When P replacing Al at the coincidence-site interface joining the (111) face of Al3Sc to the N-terminated (000-1) face of wurtzite AlN (interfacial solute density of one atom per 1.16 nm², 4:13 surface cells in coincidence at 13.9°, AlN side strained by 3.2% and 3.2%) is calculated with DFT (PBEsol) (remark: the same calculation in r2SCAN missed its lab check; an idealized interface, with no sites tried inside the AlN; the fracture surfaces are metastable; the conductor would break within itself first), the Rice-Wang ΔW_sep per solute, solute retained on the cleaved Al3Sc surface (< 0 embrittling) is -0.98 eV.

When an adsorbed Al monomer at a type-B step (triangular microfacet) on Ir(111) is calculated with transition-state theory on PBEsol with r2SCAN+rVV10's prefactor (remark: the same calculation in r2SCAN+rVV10 missed its lab check on barriers; the prefactor is assumed, and may be tenfold off), the Γ_ex per path for step descent at 25 °C is 0.84 s⁻¹, the Γ_ex per path for step descent at 100 °C is 310 s⁻¹, the Γ_ex per path for step descent at 250 °C is 250000 s⁻¹ and the Γ_ex per path for step descent at 400 °C is 1.1e+07 s⁻¹.

We ran rev-vdW-DF2 on the band of the rock of SiH3 bonded to Si (one mode per cell) at the reacting site after the step Si2H6(g) → Si2H5* + H* (at the two atoms of one dimer (bare Si and bare C)) on clean Si(001)-2×1 (2.4 nm² cell) (remark: the product may have lower forms) and found that its harmonic frequency is 460 cm⁻¹.

When the aqueous conversion of [Zn(H2PO4)3(H2O)3]⁻ (octahedral, singlet, ligand bound by 2 phosphoryl O and 1 phosphoryl OH, protonated at coordinated phosphoryl O and phosphoryl O ×5) to [Zn(H2PO4)3(H2O)2]⁻ (trigonal bipyramidal, singlet, ligand bound by 3 phosphoryl O, protonated at phosphoryl O ×6) (balanced by liquid water; ligand, in any protonation state: phosphate) is calculated with ωB97M-V/SMD//B3LYP-D4 with no outer waters (remark: not checked against measurements), the standard free energy change ΔG° at 25 °C is 3.8 kJ/mol.

We ran HSE06 hybrid DFT on Ga on Zr's site in monoclinic ZrO2 in P21/c (charge +1, spin 1, about C1 symmetry, nucleus: O with 3 Zr at 2.08 to 2.18 Å and 1 O at 2.32 Å, 5.13 Å from the atom with the most spin) (remark: a lower, rearranged state exists) and found that its ¹⁷O A-tensor eigenvalue of smallest magnitude is -0.33 MHz, its ¹⁷O HFC principal value A_ii (second largest in magnitude) is -0.76 MHz, its largest-magnitude principal value of the ¹⁷O hyperfine tensor is -60.2 MHz and its core-polarisation term of the isotropic ¹⁷O HFCC is 17.0 MHz.

We ran RPBE on rescaled r2SCAN geometries on the V_Pd–Cl complex in Pd2Si in P-62m (lowest of the distinct Pd sites, Cl neighbours 6×Pd and 5×Si, host Si off-lattice, vacancy formation energy included, references: Cl2 gas for Cl, elemental Pd for the removed atom) (remark: not checked against measurements) and found that its solution energy without ZPE correction is 2.61 eV and its solution energy E_sol with r²SCAN ZPE is 2.62 eV.

We ran r2SCAN meta-GGA on an In atom (bonded to 6 O; 3.72 Å from the defect) at an O vacancy (charge 0; the missing O was bonded to 2 In and 1 Ga; nearest metals In at 1.5 Å, In at 2.0 Å, Ga at 2.1 Å, Ga at 3.2 Å and Zn at 3.4 Å) in amorphous phase of In-Ga-Zn-O with 2:1:2 cation stoichiometry (remark: such values missed their lab check, which had only other elements; a learned potential made the glass) and found that its quadrupole coupling constant C_Q of ¹¹⁵In is -136 MHz and its electric field gradient asymmetry parameter is 0.88.

We ran transition-state theory on r2SCAN+rVV10 on a single Ir adatom on Nb(110) (remark: this method missed its lab check on barriers) and found that its single-path hopping rate in the most favourable direction at 25 °C is 68 s⁻¹, its single-path hopping rate in the most favourable direction at 100 °C is 7400 s⁻¹, its single-path hopping rate in the most favourable direction at 250 °C is 1.6e+06 s⁻¹ and its single-path hopping rate in the most favourable direction at 400 °C is 3.1e+07 s⁻¹.

When Hf(NH3)Br(a) → HfBr(a) + NH3(a), HfN(100), Hf/N termination is calculated with RPBE//rev-vdW-DF2 (remark: this method puts whole depositions too far uphill), the reaction energy at infinite separation of the adsorbed species is 0.26 eV.

When the reaction [Hg(CH3N5)(OH)(H2O)2]⁺ + CH2N5⁻ ⇌ [Hg(CH2N5)2(H2O)2] + H2O in water (ligand, in any protonation state: 5-aminotetrazolate) is calculated with DLPNO-CCSD(T)/CBS//B3LYP-D4 plus ωB97M-V/SMD solvation with no outer waters (remark: the same calculation in ωB97M-V/SMD missed its lab check; the method's mean absolute error on like measurements is 9.5 log units), the log stability constant (log₁₀ K) at 25 °C is 10.3.

We ran HSE06 ΔSCF on r2SCAN+rVV10 geometries on a surface Al atom (bonded to 3 O, and to F of the adsorbate; 0.3 Å above the adsorbate-free surface's top heavy atom; one of 3 alike) beside intact adsorbed TaF5 on bare α-Al2O3(0001) (coverage 0.73 per nm²) (remark: its lab check passed, but had no case like this; its calibration, in a metal, may not carry over) and found that its Al 2p3/2 core-level binding energy (CLBE, from the surface's pre-adsorption vacuum level, aligned to one measured peak) is 79.25 eV.

When an O atom (bonded to 1 In and 3 Ga; 2.87 Å from the defect) at an O vacancy with one H 2.4 Å away (charge -1; as H on metal; the missing O was bonded to 1 In and 2 Ga; the metals nearest to the vacant site are Ga at 1.3 Å, In at 1.9 Å, Ga at 2.2 Å, Ga at 3.6 Å and In at 3.6 Å) in amorphous In-Ga-O with In:Ga = 1:1 is calculated with r2SCAN meta-GGA (remark: not checked against measurements; a learned potential made the glass; metals trap two of the electrons, and in HSE06 such forms are almost never as stable as charge +1; without the cell's charged background, about 0.2 eV higher per unit of positive charge; with the core hole its sign may differ), the initial-state oxygen 1s core-electron binding energy minus its mean value in the film without defects is 0.33 eV and the change in the atom's initial-state O 1s binding energy on introducing the defect is -0.53 eV.

We ran HISS on hydrogen interstitial (H_i) in a-In-Sn-Zn-O with In:Sn:Zn = 1:1:1 (mean value over the sites) (remark: a learned potential made the glass; not checked against measurements; only 5 of 18 sites gave a value; a larger cell would probably lower r2SCAN's barrier at some sites) and found that its lowest single-hop barrier from metal-bound H to hydroxyl, charge state -1 is 0.69 eV.

When dissociation of adsorbed SiH4 into SiH3* and H* on Si-terminated MoSi2(112) (tetragonal phase) bearing 9.7 CO per nm² (A = 1.24 nm²) is calculated with rev-vdW-DF2 (remark: this method missed its lab check on clean surfaces' barriers; the layer has a lower arrangement that the search missed; the surface itself rearranges; may include a further rebuilding of the surface; it binds differently on the clean surface; the top lies below the separated reactants or products), the ΔE_TS relative to the clean surface (gas-phase reference for both) is 0.42 eV.

When the reaction H2S(g) → S(surface) + H2(g) on initially bare ZrN(100), after adsorbing 14.3 S per nm² (0.84 nm² cell) is calculated with rev-vdW-DF2//r2SCAN+rVV10 (remark: not checked against measurements; a rebuilt layer, which a real surface needn't reach; its electronic state is in doubt; the slab may be too thin), the mean reaction energy between zero coverage and this coverage is -0.73 eV.

We ran PBEsol on rescaled r2SCAN geometries on the complex of substitutional Cu_Al with off-centre F_Al in Al in Fm-3m (108-site cell, d_pair = 2.40 Å, site-to-site distance 2.82 Å, no host neighbors in common, CN(F–Al) = 2) (remark: the same calculation in r2SCAN missed its lab check on indium's pairs in Cu and Ag; may include binding to the vacancy beside F; may not be converged with the k-mesh) and found that its binding energy (positive for attraction) is 0.053 eV.

When the band of the C-H stretch of CH bonded to two C and Hf (5 modes per cell) at the reacting site before the step O-Hf(C5H5)(NMe2)(OH)* + H2O → O-Hf(C5H5)(OH)2* + HNMe2 (earlier: HfCp(NMe2)3 binds at O-H and loses NMe2 as HNMe2, then H2O replaces the grafted group's NMe2 with OH, releasing HNMe2) on α-cristobalite SiO2(101) with 4.9 single silanols per nm² (1.6 nm² cell) is calculated with DFT (PBEsol) (remark: such values missed their lab check in r2SCAN+rVV10), the intensity-weighted average harmonic wavenumber is 3147 cm⁻¹.

When a Zn atom (neighbours O at 1.95, 2.00, 2.05, 2.13 and 2.26 Å; nearest metal Zn at 2.95 Å) in amorphous Ga-Zn-O with Ga:Zn = 1:2 (no defects, quench #4) is calculated with LAK ΔSCF on r2SCAN geometries (remark: not checked against measurements; a learned potential made the glass), the Zn 2p core-level binding energy shift relative to the Zn average in the defect-free film is -0.12 eV.

We ran PBEsol on r2SCAN geometries on cadmium on the molybdenum site (Cd_Mo) in Mo3Si in Pm-3n (remark: not checked against measurements) and found that its solution energy of Cd relative to bulk Cd and bulk Mo is 3.34 eV.

When wurtzite AlN with Si on 2.08% of the cation sites and C on 2.08% of the anion sites (0 GPa, one Al47SiCN47 quasirandom supercell, lowest of the unconstrained ferroelectric switching paths found, 48 formula units) is calculated with HSE06 on r2SCAN+rVV10 geometries (remark: not checked against measurements), the ΔE_sw (switching barrier) is 87.2 meV per formula unit.

When the etch step (*N)Si(OH)3 + H2O(g) → *NH + Si(OH)4(g) (H2O breaking the last Si-N back bond; once the site has reacted with 2 H2O) on β-Si3N4(0001) with a mixed termination of 6.0 OH nm⁻² and 6.0 NH nm⁻² (in-plane cell area of 1.50 nm²) is calculated with HSE06-D3(BJ)//r2SCAN+rVV10 (remark: r2SCAN+rVV10 missed its lab check on barriers; the reference surface relaxed to a lower form; the surface is metastable, as it has a lower form), the E(TS) − E(adsorbed reactants) is 1.97 eV, the transition-state energy relative to the separated reactants is 1.35 eV and the reverse barrier height measured from the adsorbed product state is 2.46 eV.

We ran r2SCAN meta-GGA on an O atom (bonded to 3 In and 1 Ga at 1.91 to 2.34 Å) in amorphous phase of In-Ga-Zn-O with 2:1:3 cation stoichiometry (no defects, quench #7) (remark: such values missed their lab check; a learned potential made the glass) and found that its C_Q (e²qQ/h) of ¹⁷O is 1.79 MHz and its electric field gradient asymmetry parameter is 0.70.

When palladium on the titanium site (Pd_Ti) in rhombohedral BaTiO3 is calculated with r2SCAN meta-GGA (remark: this charge state isn't settled), the nearest-neighbour Pd–O distance, charge state +2 is 2.01 Å and the Pd dopant offset from the lattice site at q = +2 is 0.13 Å.

We ran a mean-field microkinetic model on RPBE//rev-vdW-DF2 (worse than guessing on published processes) on thermal ALD of ZrAl3 on Al-terminated D023-ZrAl3(110) from ZrCpCl3, then Al(CH3)3, then H2 (doses: 10 Pa for 2 s then 100 Pa for 10 s then 100 Pa for 10 s, with 5 s purges) (remark: this model missed its lab check; the model has no sink for the precursor's carbon, so any that stays limits growth; the cycles deposit an excess of the co-reactant's metal, with solid C favoured; the co-reactant alone keeps depositing its own metal) and found that its net growth per cycle (GPC) of Al at 400 °C is 28 atoms/nm² and its net growth per cycle (GPC) of Zr at 400 °C is 0.00 atoms/nm².

We ran r2SCAN+rVV10 on r2SCAN geometries on amorphous SiOₓ (x = 1.75) containing one interstitial Co atom (charge state q = 0, lowest-energy site per supercell, averaged over supercells) (remark: not checked against measurements; the glass is a bond-switching model) and found that its formation energy in the Co-rich limit (bulk Co reference) is 2.96 eV and its insertion energy relative to an isolated Co atom is -1.93 eV.

We ran r2SCAN meta-GGA on the germanium interstitial (Ge_i) in Ta5N6 in P63/mcm and found that its partial charge on germanium from Bader analysis is 1.73 e, its magnetic moment on the Ge atom is 0 μ_B, its defect relaxation volume is 7.1 Å3 and its d_min(Ge-N) is 2.09 Å.

When an O atom (bonded to 2 In and 1 Zn; 2.66 Å from the defect) at an O vacancy holding one H (charge -1; as H on metal; the missing O was bonded to 3 In; nearest metals In at 2.0 Å, In at 2.1 Å, In at 2.3 Å, In at 3.1 Å and In at 3.3 Å) in amorphous phase of In-Ga-Zn-O with 4:1:1 cation stoichiometry is calculated with LAK on r2SCAN geometries (remark: such values missed their lab check; a learned potential made the glass; metals trap two of the electrons, and in HSE06 such forms are almost never as stable as charge +1; includes a lasting rearrangement of the glass), the C_Q (e²qQ/h) of ¹⁷O is 5.67 MHz.

We ran r2SCAN meta-GGA on an O atom (bonded to 2 In and 2 Zn; 3.04 Å from the defect) at an O vacancy (charge 0; the missing O was bonded to 4 Zn; nearest metals Zn at 1.6 Å, Zn at 1.7 Å, Zn at 1.8 Å, Zn at 2.0 Å and Zn at 3.4 Å) in amorphous In-Zn-O with In:Zn = 1:5 (remark: not checked against measurements; a learned potential made the glass; with the core hole its sign may differ) and found that its initial-state oxygen 1s core-electron binding energy minus its mean value in the film without defects is 0.23 eV and its change in the atom's initial-state O 1s binding energy on introducing the defect is 0.09 eV.

We ran rev-vdW-DF2 on r2SCAN+rVV10 geometries on the reaction Si-CH3 + HBr → Si-Br + CH4 of one molecule with one Si-CH3 bond in p-OSG (SiCOH) with 2 CH3 per 3 Si (cell composition Si27C18O45H54) (attack on Si bonded to 3 O and 1 C, cleaving one typical 1.84 Å bond to C that carries 3 H and 1 Si, at 110°, 111° and 111° to that bond) (remark: not checked against measurements; the glass is a bond-switching model) and found that its E(pre-reaction complex) − E(empty glass) − E(free molecule) is -0.39 eV.

When a free-standing wire, 1.33 nm across and running along [010], of IrSi in Pnma (longitudinal transport at 300 K, one 32-atom Ir16Si16 unit per period) is calculated with PBEsol + non-self-consistent spin-orbit coupling on rescaled r2SCAN geometries (remark: not checked against measurements), the ballistic conductance is 10.8 G₀, the specific ballistic conductance G_b/A is 0.607 ×10¹⁵ S/m², the specific ballistic conductance (G/A) divided by its bulk value is 0.893 and the electrical conductivity normalized to the bulk value for the same constant relaxation time is 0.502.

When the nitrogen–nitrogen complex (N_O–N_O) in cassiterite (SnO2) (charge +1, spin 1/2, about C1 symmetry, nucleus: Sn with 5 O at 2.05 to 2.07 Å and 1 N at 2.23 Å, 3.24 Å from the atom with the most spin) is calculated with HSE06 hybrid DFT (remark: this charge is never the stable one), the ∫(ρ↑ − ρ↓) dV over the atom's Voronoi cell is 0.028 electrons, the integrated s spin density inside the atomic PAW sphere is 0.015 electrons, the PAW-sphere p spin population of the atom is 0.016 electrons, the atomic d spin population ρ_d (PAW sphere) is 0.011 electrons and the atomic f spin population ρ_f (PAW sphere) is 0.001 electrons.

We ran RPBE on diffusion of the interstitial H along the Σ5 (210)[001] symmetric tilt grain boundary in fluorite NiSi2 (remark: not checked against measurements) and found that its E_seg relative to the same defect in bulk NiSi2 (negative = bound) is -1.22 eV.